Relaxed structures from a DFT study of a free-standing (001) film of 6 cation layers cut from monoclinic (P21/c) Hf0.5Zr0.5O2; Hf and Zr in alternate planes, with 2 HF taken up on each face per 27 Å² cell

They can include metastable forms, forms that only their symmetry keeps from distorting, and reference structures, such as a clean host or a free molecule. Many lattices were held, and may come from another functional. Learned potentials proposed many of the starting structures, and made any amorphous part.

A film (4 F, 4 H, 6 Hf, 24 O and 6 Zr atoms), relaxed in r2SCAN+rVV10:
44
Lattice="5.1087 0 0 0 5.2076 0 0 0 31.2" pbc="T T F"
F 2.395 0.724 7.007
H 4.431 1.508 7.025
F 3.993 3.799 7.839
O 4.673 1.269 7.93
H 0.774 4.908 7.94
O 1.226 4.395 8.637
Hf 3.022 0.251 8.806
Zr 0.084 2.793 9.315
O 1.85 1.77 9.548
O 3.607 3.965 10.292
O 4.138 1.267 10.456
O 0.815 3.419 11.233
Hf 2.568 2.39 11.46
Zr 4.771 4.993 11.894
O 1.416 0.833 12.141
O 3.186 3.862 12.885
O 3.697 1.348 13.064
O 0.383 4.395 13.84
Hf 2.139 0.217 14.062
Zr 4.35 2.817 14.495
O 0.996 1.777 14.738
O 2.761 3.948 15.482
O 3.271 1.254 15.668
O 5.064 3.407 16.448
Hf 1.718 2.389 16.664
Zr 3.93 4.996 17.095
O 0.582 0.817 17.326
O 2.338 3.865 18.087
O 2.851 1.355 18.263
O 4.636 4.416 19.051
Hf 1.3 0.217 19.256
Zr 3.511 2.813 19.694
O 0.171 1.82 19.886
O 1.905 3.918 20.691
O 2.41 1.202 20.853
O 4.193 3.416 21.655
Hf 0.887 2.454 21.812
F 4.807 0.845 22.278
Zr 2.994 4.958 22.396
O 1.317 3.965 23.225
O 2.086 1.48 23.292
H 0.571 4.397 23.682
F 3.889 4.608 24.13
H 2.151 1.808 24.193

A film (4 F, 4 H, 6 Hf, 24 O and 6 Zr atoms), relaxed in r2SCAN+rVV10:
44
Lattice="5.1087 0 0 0 5.2076 0 0 0 31.1" pbc="T T F"
H 3.883 3.476 6.982
F 2.203 0.722 7.093
H 0.386 0.825 7.516
O 3.962 3.778 7.89
O 4.747 1.244 7.982
Hf 3.082 0.284 8.809
F 1.325 4.363 8.819
Zr 0.089 2.793 9.363
O 1.866 1.777 9.586
O 3.643 4.038 10.334
O 4.141 1.34 10.508
O 0.834 3.47 11.263
Hf 2.572 2.433 11.502
Zr 4.782 5.03 11.94
O 1.409 0.905 12.209
O 3.195 3.901 12.928
O 3.699 1.379 13.123
O 0.42 4.39 13.842
Hf 2.144 0.258 14.116
Zr 4.353 2.864 14.544
O 0.958 1.752 14.845
O 2.767 3.987 15.534
O 3.261 1.309 15.745
O 0.012 3.539 16.42
Hf 1.708 2.425 16.734
Zr 3.925 5.024 17.161
O 0.494 0.976 17.505
O 2.335 3.914 18.156
O 2.814 1.379 18.364
O 4.724 4.28 18.984
Hf 1.268 0.246 19.361
Zr 3.465 2.878 19.79
O 5.074 1.603 20.192
O 1.897 3.957 20.79
O 2.368 1.318 20.951
O 4.39 3.778 21.55
Hf 0.785 2.397 21.933
Zr 3.059 5.019 22.459
F 4.149 1.604 22.817
O 1.349 0.838 23.248
O 1.897 3.465 23.339
H 0.675 0.386 23.782
H 2.279 3.042 24.114
F 4.099 4.68 24.118
